Task: estimate the G0W0@ωB97X-D3(BJ)//ωB97X-D3(BJ) result for gaseous V(OiPr) (name: isopropoxovanadium) (remark: not checked against measurements).
Answer: vertical ionization energy from occupied level 1 (counted from the HOMO, degenerate levels as one) 6.7 eV, vertical ionization energy from occupied level 2 (counted from the HOMO, degenerate levels as one) 7.7 eV, vertical ionization energy from occupied level 3 (counted from the HOMO, degenerate levels as one) 7.9 eV, vertical ionization energy from occupied level 4 (counted from the HOMO, degenerate levels as one) 9.9 eV, vertical ionization energy from occupied level 5 (counted from the HOMO, degenerate levels as one) 10.2 eV and vertical ionization energy from occupied level 6 (counted from the HOMO, degenerate levels as one) 12.7 eV

Q: What does G0W0@ωB97X-D3(BJ)//ωB97X-D3(BJ) give for gaseous (CH2SiCl2)2 (name: 1,1,3,3-tetrachloro-1,3-disilacyclobutane)?
A: The vertical ionization energy from occupied level 1 (counted from the HOMO, degenerate levels as one) is 10.6 eV, the vertical ionization energy from occupied level 2 (counted from the HOMO, degenerate levels as one) is 11.2 eV, the vertical ionization energy from occupied level 3 (counted from the HOMO, degenerate levels as one) is 11.8 eV, the vertical ionization energy from occupied level 4 (counted from the HOMO, degenerate levels as one) is 12.1 eV, the vertical ionization energy from occupied level 5 (counted from the HOMO, degenerate levels as one) is 12.4 eV and the vertical ionization energy from occupied level 6 (counted from the HOMO, degenerate levels as one) is 12.9 eV.

Task: estimate the G0W0@ωB97X-D3(BJ)//ωB97X-D3(BJ) result for gaseous MoCl5(NH2) (name: amidopentachloromolybdenum) (remark: not checked against measurements).
Answer: vertical ionization energy from occupied level 1 (counted from the HOMO, degenerate levels as one) 10.6 eV, vertical ionization energy from occupied level 2 (counted from the HOMO, degenerate levels as one) 10.9 eV, vertical ionization energy from occupied level 3 (counted from the HOMO, degenerate levels as one) 11.2 eV, vertical ionization energy from occupied level 4 (counted from the HOMO, degenerate levels as one) 11.4 eV, vertical ionization energy from occupied level 5 (counted from the HOMO, degenerate levels as one) 12.0 eV and vertical ionization energy from occupied level 6 (counted from the HOMO, degenerate levels as one) 12.9 eV

Task: estimate the G0W0@ωB97X-D3(BJ)//ωB97X-D3(BJ) result for gaseous Al(O)Me (name: methyloxoaluminium).
Answer: vertical ionization energy from occupied level 1 (counted from the HOMO, degenerate levels as one) 9.7 eV

Q: What does G0W0@ωB97X-D3(BJ)//ωB97X-D3(BJ) give for gaseous YMe2(OH) (name: hydroxodimethylyttrium) (remark: not checked against measurements)?
A: The vertical ionization energy from occupied level 1 (counted from the HOMO, degenerate levels as one) is 8.5 eV, the vertical ionization energy from occupied level 2 (counted from the HOMO, degenerate levels as one) is 9.1 eV, the vertical ionization energy from occupied level 3 (counted from the HOMO, degenerate levels as one) is 11.4 eV, the vertical ionization energy from occupied level 4 (counted from the HOMO, degenerate levels as one) is 13.0 eV, the vertical ionization energy from occupied level 5 (counted from the HOMO, degenerate levels as one) is 15.8 eV and the vertical ionization energy from occupied level 6 (counted from the HOMO, degenerate levels as one) is 20.8 eV.

Q: What does G0W0@ωB97X-D3(BJ)//ωB97X-D3(BJ) give for gaseous Si(NHMe) (name: (methylamido)silicon) (remark: not checked against measurements)?
A: The vertical ionization energy from occupied level 1 (counted from the HOMO, degenerate levels as one) is 6.9 eV, the vertical ionization energy from occupied level 2 (counted from the HOMO, degenerate levels as one) is 10.2 eV, the vertical ionization energy from occupied level 3 (counted from the HOMO, degenerate levels as one) is 10.3 eV, the vertical ionization energy from occupied level 4 (counted from the HOMO, degenerate levels as one) is 11.0 eV, the vertical ionization energy from occupied level 5 (counted from the HOMO, degenerate levels as one) is 14.0 eV and the vertical ionization energy from occupied level 6 (counted from the HOMO, degenerate levels as one) is 15.4 eV.

Q: What does G0W0@ωB97X-D3(BJ)//ωB97X-D3(BJ) give for gaseous Sb(OH)2 (name: dihydroxoantimony) (remark: not checked against measurements)?
A: The vertical ionization energy from occupied level 1 (counted from the HOMO, degenerate levels as one) is 8.0 eV, the vertical ionization energy from occupied level 2 (counted from the HOMO, degenerate levels as one) is 10.9 eV, the vertical ionization energy from occupied level 3 (counted from the HOMO, degenerate levels as one) is 11.4 eV, the vertical ionization energy from occupied level 4 (counted from the HOMO, degenerate levels as one) is 11.6 eV, the vertical ionization energy from occupied level 5 (counted from the HOMO, degenerate levels as one) is 12.5 eV and the vertical ionization energy from occupied level 6 (counted from the HOMO, degenerate levels as one) is 12.7 eV.

Q: What does G0W0@ωB97X-D3(BJ)//ωB97X-D3(BJ) give for gaseous AsF2Br (name: bromodifluoroarsine)?
A: The vertical ionization energy from occupied level 1 (counted from the HOMO, degenerate levels as one) is 11.3 eV, the vertical ionization energy from occupied level 2 (counted from the HOMO, degenerate levels as one) is 11.5 eV, the vertical ionization energy from occupied level 3 (counted from the HOMO, degenerate levels as one) is 11.9 eV, the vertical ionization energy from occupied level 4 (counted from the HOMO, degenerate levels as one) is 14.7 eV, the vertical ionization energy from occupied level 5 (counted from the HOMO, degenerate levels as one) is 15.2 eV and the vertical ionization energy from occupied level 6 (counted from the HOMO, degenerate levels as one) is 15.6 eV.

Task: estimate the G0W0@ωB97X-D3(BJ)//ωB97X-D3(BJ) result for gaseous ZrCl3(OMe) (name: trichloro(methoxo)zirconium) (remark: not checked against measurements).
Answer: vertical ionization energy from occupied level 1 (counted from the HOMO, degenerate levels as one) 11.6 eV, vertical ionization energy from occupied level 2 (counted from the HOMO, degenerate levels as one) 11.6 eV, vertical ionization energy from occupied level 3 (counted from the HOMO, degenerate levels as one) 12.2 eV, vertical ionization energy from occupied level 4 (counted from the HOMO, degenerate levels as one) 12.3 eV, vertical ionization energy from occupied level 5 (counted from the HOMO, degenerate levels as one) 12.7 eV and vertical ionization energy from occupied level 6 (counted from the HOMO, degenerate levels as one) 13.1 eV

Task: estimate the G0W0@ωB97X-D3(BJ)//ωB97X-D3(BJ) result for gaseous SnF(OH)2 (name: fluorodihydroxotin) (remark: not checked against measurements).
Answer: vertical ionization energy from occupied level 1 (counted from the HOMO, degenerate levels as one) 9.9 eV, vertical ionization energy from occupied level 2 (counted from the HOMO, degenerate levels as one) 11.9 eV, vertical ionization energy from occupied level 3 (counted from the HOMO, degenerate levels as one) 12.3 eV, vertical ionization energy from occupied level 4 (counted from the HOMO, degenerate levels as one) 12.6 eV, vertical ionization energy from occupied level 5 (counted from the HOMO, degenerate levels as one) 13.1 eV and vertical ionization energy from occupied level 6 (counted from the HOMO, degenerate levels as one) 13.7 eV

Task: estimate the G0W0@ωB97X-D3(BJ)//ωB97X-D3(BJ) result for gaseous SnMe(OH) (name: hydroxo(methyl)tin).
Answer: vertical ionization energy from occupied level 1 (counted from the HOMO, degenerate levels as one) 8.6 eV

Q: What does G0W0@ωB97X-D3(BJ)//ωB97X-D3(BJ) give for gaseous Nb(OH)4 (name: tetrahydroxoniobium) (remark: not checked against measurements)?
A: The vertical ionization energy from occupied level 1 (counted from the HOMO, degenerate levels as one) is 6.9 eV, the vertical ionization energy from occupied level 2 (counted from the HOMO, degenerate levels as one) is 11.4 eV, the vertical ionization energy from occupied level 3 (counted from the HOMO, degenerate levels as one) is 11.7 eV, the vertical ionization energy from occupied level 4 (counted from the HOMO, degenerate levels as one) is 12.0 eV, the vertical ionization energy from occupied level 5 (counted from the HOMO, degenerate levels as one) is 12.3 eV and the vertical ionization energy from occupied level 6 (counted from the HOMO, degenerate levels as one) is 12.7 eV.

Task: estimate the G0W0@ωB97X-D3(BJ)//ωB97X-D3(BJ) result for gaseous AlMe(SMe) (name: (methanethiolato)(methyl)aluminium) (remark: not checked against measurements).
Answer: vertical ionization energy from occupied level 1 (counted from the HOMO, degenerate levels as one) 7.6 eV, vertical ionization energy from occupied level 2 (counted from the HOMO, degenerate levels as one) 9.3 eV, vertical ionization energy from occupied level 3 (counted from the HOMO, degenerate levels as one) 10.0 eV, vertical ionization energy from occupied level 4 (counted from the HOMO, degenerate levels as one) 10.4 eV, vertical ionization energy from occupied level 5 (counted from the HOMO, degenerate levels as one) 11.6 eV and vertical ionization energy from occupied level 6 (counted from the HOMO, degenerate levels as one) 12.0 eV

Q: What does G0W0@ωB97X-D3(BJ)//ωB97X-D3(BJ) give for gaseous AlMe(CF3) (name: methyl(trifluoromethyl)aluminium) (remark: not checked against measurements)?
A: The vertical ionization energy from occupied level 1 (counted from the HOMO, degenerate levels as one) is 8.5 eV, the vertical ionization energy from occupied level 2 (counted from the HOMO, degenerate levels as one) is 10.8 eV, the vertical ionization energy from occupied level 3 (counted from the HOMO, degenerate levels as one) is 11.3 eV, the vertical ionization energy from occupied level 4 (counted from the HOMO, degenerate levels as one) is 13.0 eV, the vertical ionization energy from occupied level 5 (counted from the HOMO, degenerate levels as one) is 13.6 eV and the vertical ionization energy from occupied level 6 (counted from the HOMO, degenerate levels as one) is 14.5 eV.

Q: What does G0W0@ωB97X-D3(BJ)//ωB97X-D3(BJ) give for gaseous HfBr3 (name: hafnium tribromide) (remark: not checked against measurements)?
A: The vertical ionization energy from occupied level 1 (counted from the HOMO, degenerate levels as one) is 7.9 eV, the vertical ionization energy from occupied level 2 (counted from the HOMO, degenerate levels as one) is 11.0 eV, the vertical ionization energy from occupied level 3 (counted from the HOMO, degenerate levels as one) is 11.5 eV, the vertical ionization energy from occupied level 4 (counted from the HOMO, degenerate levels as one) is 12.3 eV, the vertical ionization energy from occupied level 5 (counted from the HOMO, degenerate levels as one) is 13.2 eV and the vertical ionization energy from occupied level 6 (counted from the HOMO, degenerate levels as one) is 23.9 eV.

Q: What does G0W0@ωB97X-D3(BJ)//ωB97X-D3(BJ) give for gaseous MoH(CO)5 (name: pentacarbonylhydridomolybdenum) (remark: not checked against measurements)?
A: The vertical ionization energy from occupied level 1 (counted from the HOMO, degenerate levels as one) is 8.1 eV, the vertical ionization energy from occupied level 2 (counted from the HOMO, degenerate levels as one) is 8.1 eV, the vertical ionization energy from occupied level 3 (counted from the HOMO, degenerate levels as one) is 8.5 eV, the vertical ionization energy from occupied level 4 (counted from the HOMO, degenerate levels as one) is 8.7 eV, the vertical ionization energy from occupied level 5 (counted from the HOMO, degenerate levels as one) is 10.4 eV and the vertical ionization energy from occupied level 6 (counted from the HOMO, degenerate levels as one) is 10.7 eV.